Calculated properties

Compound  Symmetry  Case  Functional  Remark  Result
gaseous CrO2F  -  name: fluorodioxochromium  r2SCAN-D4//ωB97X-D3(BJ)  not checked against measurements  anion vertical electron detachment energy (VEDE) 3.18 eV
(100) 180° DW in polar Pca21-phase Hf₀.₅Zr₀.₅O₂  -  with the tetragonal pattern kept and the polar layers in register, cations ordered in planes that alternate along c, at -3% biaxial strain across the polar axis  r2SCAN+rVV10  -  average length of the bonds formed by Hf within a ferroelectric domain 2.118 Å; average length of the bonds formed by Zr within a ferroelectric domain 2.134 Å; d_mean(Hf) at the domain wall 2.118 Å; d_mean(Zr) at the domain wall 2.122 Å; d_mean(Hf) at the domain-wall-motion transition state 2.140 Å; d_mean(Zr) at the domain-wall-motion transition state 2.111 Å
amorphous InGaZnO_x (In/Ga/Zn molar ratio 1/2/1)  -  H atom (of a hydroxyl; nearest O at 0.969 and 2.32 Å; its O has Ga at 2.15 Å (which has 5 O), In at 2.19 Å (6 O), In at 2.27 Å (3 O)) at interstitial H (charge -1; as a hydroxyl; nearest metals In at 2.6 Å, Ga at 2.6 Å, In at 2.6 Å, Ga at 2.9 Å and Ga at 3.3 Å)  HSE06 on r2SCAN geometries  such values missed their lab check, which had only other elements; a learned potential made the glass; metals trap two of the electrons, and in HSE06 such forms are almost never as stable as charge +1; includes a lasting rearrangement of the glass  ²H quadrupole coupling constant C_Q 0.290 MHz; electric field gradient asymmetry parameter 0.01
reaction Ru(EtCp)* → Ru(cyclo[C(CH2CH3)CCHCHCH])* + H* on Ru(10-15)  -  -  optB88-vdW//rev-vdW-DF2  this method puts whole depositions too far uphill  ΔEr (each adsorbed species calculated separately) 0.19 eV
dissociation of Mo(HF)N* into MoN* and HF* on Mo/N-terminated β-Mo₂N(001)  -  -  harmonic transition-state theory on r2SCAN+rVV10//rev-vdW-DF2  the same calculation in rev-vdW-DF2 missed its lab check on barriers  lg(k_fwd/s⁻¹) at 200 °C 8.9; lg(k_fwd/s⁻¹) at 300 °C 9.6; lg(k_fwd/s⁻¹) at 400 °C 10.1; log10 kb (s⁻¹ per site, unit coverages) at 300 °C 12.5
amorphous In-Ga-Zn oxide (In:Ga:Zn = 1:1:2)  -  Zn atom (neighbours O at 1.92, 2.00 and 2.06 Å; H at 1.65 Å; nearest metal Zn at 2.81 Å; 1.65 Å from the defect) at an O vacancy holding one H (charge +1; as H on metal; the missing O was bonded to 1 In and 2 Zn; nearest metals Zn at 1.8 Å, In at 2.0 Å, Zn at 2.8 Å, Zn at 2.9 Å and Zn at 3.0 Å)  r2SCAN ΔSCF  not checked against measurements; a learned potential made the glass; without the cell's charged background, about 0.2 eV higher per unit of positive charge  XPS chemical shift ΔEb of the Zn 2p level relative to its mean in the defect-free film 0.40 eV
ZnInGaO4  R3m  W on Ga's site, ordered model, charge +3, no free-carrier scattering, 1e20 defects/cm³, averaged over directions  HSE06 (partly with r2SCAN force constants) + T-matrix and Boltzmann transport  the same calculation in r2SCAN missed its lab check on dopants that give free carriers; the defect's scattering is probably a little low; the real, disordered material conducts heat much less well; probably a little high, from the phonon mesh  drop in κ_lat at T = 300 K 30 %; extra thermal resistivity at T = 300 K 17 m K/kW
wurtzite AlN with Zn on 16.7% of the cation sites and Si on 16.7% of the cation sites  -  stress-free, one quasi-random Al32Zn8Si8N48 cell  r2SCAN+rVV10  -  ε11^S (static, ⊥ c) 8.52; static relative permittivity εr along c at constant strain 9.68
Si₃H₈ on the Si-terminated (10-12) surface of TaSi₂ precovered with 6.5 I/nm²  -  1.53 nm² cell  r2SCAN+rVV10//rev-vdW-DF2  the search may have missed a lower arrangement of the layer; a rough estimate, and no saddle  penetration barrier through the adlayer, relative to the gas-phase molecule 1.43 eV
dipolar dissociation (DD) channel e⁻ + PbOCl → O⁻ + [PbCl]⁺ + e⁻ (gas phase)  -  -  ωB97M-V//ωB97X-D3(BJ)  not checked against measurements  thermochemical threshold at 0 K 8.59 eV
gas-phase ion-pair formation e⁻ + SiMe2(nPr) → SiMe2⁻ + nPr⁺ (rearranged) + e⁻  -  -  ωB97M-V//ωB97X-D3(BJ)  not checked against measurements  thermochemical threshold at 0 K 9.16 eV
single gas-phase pair of neutral Ne and Sn atoms  -  lowest electronic state found, spin-unrestricted  scalar-relativistic r2SCAN  -  2M_S at R = 0.5 Å 0.00; 2M_S at R = 0.6 Å 0.00; 2M_S at R = 0.7 Å 0.00; 2M_S at R = 0.8 Å 0.00; 2M_S at R = 0.9 Å 2; 2M_S at R = 1 Å 2
the gas-phase reaction SiH3(NiPr2) → SiH3 + NiPr2  -  -  ωB97M-V//PBE0-D3(BJ)  not checked against measurements  BDE at 298 K 371.4 kJ/mol; reaction Gibbs free energy at 298 K and 1 bar 320 kJ/mol; reaction Gibbs free energy at 500 K and 1 bar 284 kJ/mol; reaction Gibbs free energy at 700 K and 1 bar 249 kJ/mol
antipolar Pbca phase of HfO₂ with 6.25% Ce substitution on the cation sublattice  -  clamped to the polar phase's (001) plane at -1% biaxial strain, in its own lowest orientation, one quasi-random Hf30Ce2O64 cell  DFT-PBEsol  not checked against measurements  shortest axis of the pseudocubic unit cell 4.995 Å; pseudocubic lattice parameter bpc, with apc ≤ bpc ≤ cpc 5.098 Å; long-axis lattice parameter of the pseudocubic cell 5.195 Å
atomic N adsorbed on amorphous Al2O3 with 7.2 OH per nm²  -  coverage 0.90 per nm²  r2SCAN+rVV10  one small patch, and a learned potential made the glass; the surface is metastable, as it has a lower form; at best metastable, as a reacted form is lower in r2SCAN+rVV10; a bond of the surface opens  deformation energy of the surface 5.55 eV; interaction energy of the strained adsorbate and surface in the distortion/interaction analysis -6.54 eV; nonlocal dispersion contribution to the adsorption energy -0.14 eV; zero-point vibrational energy difference upon adsorption 0.12 eV; harmonic wavenumber of the highest-frequency adsorbate mode 1271 cm⁻¹
the gas-phase reaction Ge(OiPr)4 → GeH(OiPr)3 + Me2CO  -  -  r2SCAN-D4//PBE0-D3(BJ)  not checked against measurements  298 K reaction enthalpy 99.2 kJ/mol
gaseous ZnBr⁻  -  singlet, anion of: zinc monobromide  ωB97X-D3(BJ)  -  zero-point vibrational energy 0.009 eV; vibrational constant ωe 149 cm⁻¹
Si  No. 227  positive (interstitial-type) Frank partial with an Ti interstitial, Burgers vector 1/3⟨111⟩, line along ⟨110⟩, fault plane (111), core structure: 5/7 ring, with every atom fourfold, one defect per 15.4 Å of line  DFT (r2SCAN)  -  dNN(Ti) at the dislocation core, q = +1 2.43 Å; Löwdin atomic charge of Ti at the dislocation core (defect charge state +1) 0.67 e; Hirshfeld μ(Ti), core site, charge state +1 0.60 μB; core-centre distance of the minimum-energy site, charge +1 2.1 Å; excess Voronoi volume of its most stable site in the clean dislocation core, for charge state +1 3.9 %
conversion of the ring species cyclo[CH(O)CH₂CHCHCHCHCH₂CH]* to cyclo[C(O)CH₂CHCHCHCHCH₂CH]* with release of H* onto Cu(111)  -  -  optB88-vdW//rev-vdW-DF2  not checked against measurements  ΔEr (each adsorbed species calculated separately) -0.29 eV
first TS of the aqueous SiF₃-SnH₃ + HF reaction (Si-Sn bond breaking, cluster model of SiGeSn)  -  3 further explicit waters, etchant at 1 mol/L, associative path; at this point: Si-F forms and 2 H transfers  B3LYP-D4/C-PCM  -  Si-Sn bond distance (bond to the leaving group) 2.567 Å; imaginary frequency magnitude 73 cm⁻¹; r(Si–F, forming) 2.422 Å; angle θ between the incipient bond and the bond to the leaving group (LG) 77 degrees
gaseous SiMe3F  -  name: fluorotrimethylsilane  ωB97M-V//ωB97X-D3(BJ)  -  positive-ion energy change on relaxing from the neutral's geometry -0.94 eV
Te-substitutional O in freestanding ML 2H-WTe₂  -  -  rev-vdW-DF2  -  equilibrium charge state at midgap 0.00 e
a-SiO₂ with a surface OH coverage of 4.1 per nm²  -  reaction [C5H15N2Si]* + Ru(tmm)(CO)3 → [C5H15N2Si]Ru(tmm)(CO)2* + CO (Ru(tmm)(CO)3 = tricarbonyl(trimethylenemethane)ruthenium) at a full inhibitor layer of tris(dimethylamino)(methyl)silane (bound by SiMe(NMe2)3 + H* → SiC5H15N2* + C2H7N; 1.4 per nm²), 1.45 nm² cell  optB88-vdW//r2SCAN+rVV10  not checked against measurements; one patch of a glass that a learned potential made; the slab has a lower form  reaction energy to the adsorbed products, relative to the separated reactants 0.36 eV; energy of the separated products relative to the separated reactants 0.66 eV
the gas-phase reaction [BMeCl2]2 → 2 BMeCl2  -  -  PBE0-D3(BJ)  not checked against measurements; the dimer is a loose pair  heat of dissociation at 298 K 11.1 kJ/mol; ΔrS(298 K, 1 bar) 139 J/(mol K)
one Hf atom on free-standing pristine graphene  -  where it lands  r2SCAN+rVV10  this method missed its lab check  distance of the atom from the monolayer mid-plane 2.01 Å
dissociative (e,2e) ionization of gas-phase In(CF₃) to In⁺ and neutral CF₃  -  -  r2SCAN-D4//ωB97X-D3(BJ)  not checked against measurements  thermochemical threshold at 0 K 8.16 eV
SnF₄(001) facet  -  reaction Sn(TMEDA)* + 4 F* → Sn vacancy + SnF4(TMEDA)(g) (TMEDA = tetramethylethylenediamine) at a top Sn atom (originally bonded to 6 F), 1.65 nm² cell  RPBE//r2SCAN+rVV10  not checked against measurements  energy cost of releasing the etch product from the surface into the gas phase 0.95 eV
gallium zinc oxide (amorphous, 1 Ga per 1 Zn)  -  O atom (bonded to 1 Ga and 3 Zn at 1.82 to 2.05 Å), defect-free, quenched sample 1  DFT (r2SCAN)  such values missed their lab check; a learned potential made the glass  NQCC C_Q for ¹⁷O -2.64 MHz; electric field gradient asymmetry parameter 0.64
SiClI₂ adsorbed on the Si-terminated (10-11) surface of hexagonal MoSi₂  -  -  RPBE//rev-vdW-DF2  the same calculation in rev-vdW-DF2 missed its lab check; the surface itself rearranges; some starts fell apart, so it may be short-lived  formation energy (gas-phase reference states: HCl, SiH₄, HI, H₂) -1.88 eV
Ge–Sn hydrolysis (cluster: GeF₃-SnH₃, model for: GeSn, reagent and solvent: water)  -  3 further explicit waters, in pure water, associative path  PBE0-D3(BJ)/SMD//B3LYP-D4  this method missed its lab check  ΔG of the reactant complex vs. separated reactants (25 °C) 22.4 kJ/mol; Gibbs free energy of the first intermediate (adduct) relative to the separated reactants at 25 °C 44.1 kJ/mol; ΔG‡ of TS2 (Ge–Sn scission with 2 H transfers, 25 °C) measured from the separated reactants 162.8 kJ/mol; Gibbs free energy of the second intermediate (bond cleaved, new group on the central atom) relative to the separated reactants at 25 °C 152.0 kJ/mol; free energy of the H-transfer transition state TS3 relative to the isolated reactants at 25 °C 162.1 kJ/mol; G(product complex) − G(separated reactants) at 25 °C 47.6 kJ/mol
the gas-phase oxidative addition Rh(C2H4)(acac) + NH3 → RhH(C2H4)(acac)(NH2)  -  acac: acetylacetonate  transition-state theory with Eckart tunneling on ωB97M-V//ωB97X-D3(BJ)  this method missed its lab check on rates; may be far slower at low pressure; the pair may be trapped as a complex  decadic logarithm of the reaction rate constant in cm³ per molecule per second at 100 °C in the high-pressure limit -15.7; decadic logarithm of the reaction rate constant in cm³ per molecule per second at 200 °C in the high-pressure limit -15.3; decadic logarithm of the reaction rate constant in cm³ per molecule per second at 300 °C in the high-pressure limit -14.9; decadic logarithm of the reaction rate constant in cm³ per molecule per second at 400 °C in the high-pressure limit -14.7
the reaction Al(CH3)2Cl* → Al(CH3)Cl* + CH3* on Al-terminated θ-CuAl2(001) precovered with 2.2 acac per nm²  -  1.83 nm² cell, acac: acetylacetonate  RPBE//rev-vdW-DF2  the surface itself rearranges; the layer has a lower arrangement that the search missed; the reactant is unbound in this method, so this means little  energy barrier for the surface reaction from the adsorbed initial state 1.17 eV